1. LiMgGa2 (P42/mnm): DFT-r2SCAN volume 18.1 Å³ per atom